LuGeNO₂ (Imma, No. 74) (lattice fixed to that of LaGeNO₂) was studied in r2SCAN, where its lowest optical-branch frequency at the BZ center (negative for an imaginary mode) equals -163.4 1/cm.

M'-type TaYO₄ was studied in PBEsol, where its lowest optical-branch frequency at the BZ center (negative for an imaginary mode) equals 118.7 1/cm, its average electronic part of the relative permittivity equals 4.694 and its orientationally averaged refractive index in the long-wavelength limit equals 2.167.

BaTiP2 (R-3m) was studied in PET-OMat-S (machine-learned potential), where its lowest optical-branch frequency at the BZ center (negative for an imaginary mode) equals 107.0 1/cm.

In₂PBi (R3m, No. 160) (lattice fixed to that of In₂PSb) was studied in PBEsol, where its lowest optical-branch frequency at the BZ center (negative for an imaginary mode) equals 12.18 1/cm.

Within rigid-ion Morse (force field), scheelite ZrGeO₄ ((001) in-plane biaxial strain of -0.75%) is found to have a lowest optical-branch frequency at the BZ center (negative for an imaginary mode) of 162.4 1/cm.

Within r2SCAN, SnGaCo₂Fe₈ (I4/mmm, No. 139) is found to have a lowest optical-branch frequency at the BZ center (negative for an imaginary mode) of 98.46 1/cm.

Within PET-OMat-S (machine-learned potential), Hf₄AlN₄ (I4/m, No. 87) is found to have a lowest optical-branch frequency at the BZ center (negative for an imaginary mode) of 120.4 1/cm.

Hg₅Se₄Te (R-3m, No. 166) was studied in r2SCAN, where its lowest optical-branch frequency at the BZ center (negative for an imaginary mode) equals -77.76 1/cm.

Within BEEF-vdW, InSc₃O (Pm-3m, No. 221) is found to have a lowest optical-branch frequency at the BZ center (negative for an imaginary mode) of 149.0 1/cm.

Within PBEsol, Ba2CdTeO6 (R-3) (+3.6% biaxial strain in the (0001) plane) is found to have a lowest optical-branch frequency at the BZ center (negative for an imaginary mode) of 92.25 1/cm, an average electronic part of the relative permittivity of 4.903 and an orientationally averaged refractive index in the long-wavelength limit of 2.214.

PH₄Br (P4/nmm, No. 129) (shear strain of +4.5% between the [100] and [001] directions) was studied in rVV10, where its lowest optical-branch frequency at the BZ center (negative for an imaginary mode) equals 59.46 1/cm.

Within EAM (force field), Cu₅Mo (Cmmm, No. 65) (lattice fixed to that of MoNi₅) is found to have a lowest optical-branch frequency at the BZ center (negative for an imaginary mode) of 163.4 1/cm.

Cd₃BeS₂Te₂ (R3m, No. 160) was studied in PET-OMat-S (machine-learned potential), where its lowest optical-branch frequency at the BZ center (negative for an imaginary mode) equals 24.75 1/cm.

Within r2SCAN, Sr₂KO₆I (R-3, No. 148) ((11-20) in-plane biaxial strain of +1.5%) (remark: doubtful: the cells may differ in a second way, such as a distortion that only some of them made, so their differences needn't come from the stated change) is found to have a lowest optical-branch frequency at the BZ center (negative for an imaginary mode) of 72.84 1/cm and an average electronic part of the relative permittivity of 3.068.

Within PET-OMat-S (machine-learned potential), cubic V₃Si is found to have a lowest optical-branch frequency at the BZ center (negative for an imaginary mode) of 161.3 1/cm.

BiGa₂SbSe₈ (Cmmm, No. 65) was studied in MACE-MPA-0 (machine-learned potential), where its lowest optical-branch frequency at the BZ center (negative for an imaginary mode) equals -64.59 1/cm.